Compound & Symmetry & Case & Functional & Peak n-type power factor (PF) [μW/(cm K²)] \\
\hline
AgCd2InS4 & I-42m & - & a model fitted to full electron-phonon transport (PBEsol, on bands fitted to HSE06's) & 5 \\
Al2Zn2S5 & #5 & carriers: electrons & a model fitted to full electron-phonon transport (PBEsol, on bands fitted to HSE06's) & 8.7 \\
CdLaSbO & #129 & - & a model fitted to full electron-phonon transport (PBEsol, on bands fitted to HSE06's, with spin-orbit coupling) & 7.6 \\